DFT results

| formula | space group | theory | remark | formation energy per atom [eV atom⁻¹] |
|---|---|---|---|---|
| CoCuAl<sub>2</sub> | Imm2, orthorhombic | PET-OMat-S (machine-learned potential) | - | -0.3 |
| LuIn2Al | P4/mmm | PET-OMAD-S (machine-learned potential) | - | -0.3 |
| ScSb3Se4S2 | Pm | r2SCAN+D3(BJ)-ATM | - | -0.7 |
| CsRbPb2Cl6 | Pmn21 | PET-OMat-S+D3(BJ) (machine-learned potential) | - | -1.8 |
| CsAgPbF6 | P312 | r2SCAN+rVV10 | - | -2.2 |
| Nb<sub>4</sub>C<sub>3</sub> | I4/mmm, tetragonal | GGA-PBEsol | - | -0.6 |
| TlMgInI<sub>2</sub>Br<sub>4</sub> | C2, monoclinic | GGA-PBEsol | - | -1.1 |
| Ir2CuAgAl4 | C222 | HSE | - | -0.7 |
| Ni<sub>4</sub>TeS<sub>3</sub> | Pm, monoclinic | r²SCAN | doubtful: it includes the strain energy of another functional's geometry | -0.4 |
| FeGa2 | Pmmm | PET-OMat-S (machine-learned potential) | - | -0.2 |
| La<sub>2</sub>Ag<sub>2</sub>SbP | P-6m2, hexagonal | GGA-PBEsol | - | -0.8 |
| Sc<sub>2</sub>Pd<sub>3</sub>In<sub>2</sub> | R-3m, rhombohedral | MACE-MPA-0 (machine-learned potential) | - | -0.7 |
| Zn2SnSiAs3P | P1 | MACE-MPA-0 (machine-learned potential) | - | -0.2 |
| CuZnHgBTe4 | I-4 | MACE-MPA-0 (machine-learned potential) | - | -0.1 |
| Ti<sub>6</sub>NbMo<sub>2</sub>Ni<sub>3</sub> | Cmmm, orthorhombic | HSE | - | -0.2 |
| HfTi3Cu2 | P4mm | GGA-PBEsol | - | -0.1 |